{"compound": "amorphous InGaZnO4 of low density (4.75 g/cm³)", "system": "Ga atom (bonded to 4 O; 2.38 Å from the defect) at interstitial H (charge -1; as a hydroxyl; nearest metals Ga at 2.4 Å, In at 2.5 Å, Zn at 2.7 Å, In at 2.9 Å and In at 3.0 Å)", "method": "r2SCAN meta-GGA", "remark": "not checked against measurements; a learned potential made the glass; metals trap two of the electrons, and in HSE06 such forms are almost never as stable as charge +1; without the cell's charged background, about 0.2 eV higher per unit of positive charge; with the core hole its sign may differ", "initial-state chemical shift of the Ga 1s binding energy from its mean in the defect-free film [eV]": 0.05, "initial-state gallium 1s core-electron binding energy minus that of the same atom without the defect [eV]": 0.34}